Calculated properties

When the band of the antisymmetric deformation of SiH3 bonded to Si (2 modes per cell) at the reacting site after the step Si2H6(g) → Si2H5* + H* (at the two atoms of one dimer (bare Si and bare Ge)) on otherwise H-covered Si(001)-2×1 (2.4 nm² cell) is calculated with r2SCAN+rVV10 (remark: the product may have lower forms), the harmonic wavenumber (intensity-weighted mean) is 936 cm-1 and the harmonic wavenumber with D in place of H is 673 cm-1.

When the reaction Ir(CH3C(O)CC(CH3)O)(C2H4)2* → Ir(C2H4)2* + CH3C(O)CC(CH3)O* on Ir(211) is calculated with harmonic transition-state theory on optB88-vdW//rev-vdW-DF2 (remark: the same calculation in rev-vdW-DF2 missed its lab check on barriers), the log10 of the forward rate constant in s⁻¹ (200 °C) is 10.9, the log10 of the forward rate constant in s⁻¹ (300 °C) is 11.3, the log10 of the forward rate constant in s⁻¹ (400 °C) is 11.6 and the log10 of the backward rate constant in s⁻¹ (300 °C, per site at unit coverages) is 1.6.